Calculated properties

Q: What does PBEsol give for a chromium-on-titanium substitution (Cr_{Ti}) in L12 TiIr3 (substitution level 1/8)?
A: The N(E) within ~0.4 eV of E_F is 0.670 states/eV per atom.

Q: What does vdW-DF give for a mercury-on-aluminum substitution (Hg_{Al}) (site 4 of 4) in Al4N2PAs in R3m (substitution level 1/16)?
A: The N(E) within ~0.4 eV of E_F is 0.093 states/eV per atom.

Q: What does r2SCAN+SOC give for Tl substituting for Al (next to 5 Al) in BaRhAl6 in P4/mmm (1 in 24)?
A: The N(E) within ~0.4 eV of E_F is 0.359 states/eV per atom.

Q: What does PBEsol give for a chlorine-on-selenium substitution (Cl_{Se}) (site 3 of 3) in Sc5TeSe5 in P-1 (substitution level 1/15)?
A: The N(E) within ~0.4 eV of E_F is 0.497 states/eV per atom.

Task: estimate the HSE06 result for an iridium-on-cobalt substitution (Ir_{Co}) in MgCoGe in P4/nmm (substitution level 1/8).
Answer: N(E) within ~0.4 eV of E_F 0.300 states/eV per atom

Task: estimate the optPBE-vdW result for Mg substituting for Sn in La3Sn4Bi in I4/mcm (1 in 16).
Answer: N(E) within ~0.4 eV of E_F 0.596 states/eV per atom

Q: What does r2SCAN give for a neutral Y-on-Ni antisite (site 2 of 4) in Y3Ni8Ag in Cm (36-atom cell)?
A: The N(E) within ~0.4 eV of E_F is 0.724 states/eV per atom.

Q: What does PBEsol give for NbAsSe in Immm?
A: The N(E) within ~0.4 eV of E_F is 0.668 states/eV per atom.

Task: estimate the LAK result for Sc3RhNi2Si2Ge in Pm.
Answer: N(E) within ~0.4 eV of E_F 0.466 states/eV per atom

Task: estimate the r2SCAN result for Ba4PdCuZn2 in P-6m2.
Answer: N(E) within ~0.4 eV of E_F 0.839 states/eV per atom

Task: estimate the PBEsol result for a lead-on-antimony substitution (Pb_{Sb}) (4-fold site) in Ca2Rh4InSb3 in C222 (substitution level 1/9).
Answer: N(E) within ~0.4 eV of E_F 0.590 states/eV per atom

Task: estimate the vdW-DF2 result for neutral arsenic on the antimony site (As_{Sb}) (next to 5 In and 1 Sb) in In3AsSb2 in Cm (24 atoms per supercell).
Answer: N(E) within ~0.4 eV of E_F 0.369 states/eV per atom

Q: What does rVV10 give for neutral antimony on the hafnium site (Sb_{Hf}) in HfSbSe4 in C2/m (36 atoms per supercell)?
A: The N(E) within ~0.4 eV of E_F is 0.460 states/eV per atom.

Task: estimate the HSE12s result for HfNbRh6 in P4/mmm.
Answer: N(E) within ~0.4 eV of E_F 0.454 states/eV per atom

Q: What does r2SCAN+SOC give for a mercury-on-aluminum substitution (Hg_{Al}) (site 6 of 9) in Pt4Cu2Al9 in P3m1 (substitution level 1/27)?
A: The N(E) within ~0.4 eV of E_F is 0.189 states/eV per atom.

Q: What does rVV10 give for an indium-on-tin substitution (In_{Sn}) in UPt2Sn in P63/mmc (substitution level 1/8)?
A: The N(E) within ~0.4 eV of E_F is 1.315 states/eV per atom, the spin polarization near E_F is 44.86 %, the net spin magnetization integrated over the cell is 16.76 μ_B and the maximum site-projected spin moment is 1.829 μ_B.

Task: estimate the v2-sregTM result for neutral silver on the gold site (Ag_{Au}) in AuAgIn in I4mm (27 atoms per supercell).
Answer: N(E) within ~0.4 eV of E_F 0.327 states/eV per atom

Task: estimate the r2SCAN result for the neutral iridium vacancy (V_{Ir}) in Ti3Ir in Fm-3m (32 atoms per supercell).
Answer: N(E) within ~0.4 eV of E_F 1.243 states/eV per atom

Task: estimate the HSE06 result for an antimony-on-molybdenum substitution (Sb_{Mo}) in perovskite CaMoO3 (substitution level 1/8) (remark: doubtful: the cells may differ in a second way, such as a distortion that only some of them made, so their differences needn't come from the stated change).
Answer: N(E) within ~0.4 eV of E_F 0.177 states/eV per atom

Task: estimate the r2SCAN result for neutral phosphorus on the iron site (P_{Fe}) in CaFeIrP2 in I-4m2 (25 atoms per supercell).
Answer: N(E) within ~0.4 eV of E_F 0.412 states/eV per atom

Task: estimate the LDA result for AuCu3 in I4/mmm.
Answer: N(E) within ~0.4 eV of E_F 0.270 states/eV per atom

Task: estimate the LDA+SOC result for Cr2AgS4 in I41/amd.
Answer: N(E) within ~0.4 eV of E_F 0.484 states/eV per atom, maximum site-projected spin moment 2.618 μ_B and max. abs. orbital moment on a single atom 0.024 μ_B

Q: What does HSE06 give for an iodine-on-tellurium substitution (I_{Te}) in ScTeS in Cmcm (substitution level 1/12)?
A: The N(E) within ~0.4 eV of E_F is 0.227 states/eV per atom.

Q: What does r2SCAN give for an arsenic-on-gallium substitution (As_{Ga}) in MnGaGe in P4/nmm (substitution level 1/8)?
A: The N(E) within ~0.4 eV of E_F is 0.453 states/eV per atom, the spin polarization near E_F is 8.52 %, the net spin magnetization integrated over the cell is 19.86 μ_B and the maximum site-projected spin moment is 2.662 μ_B.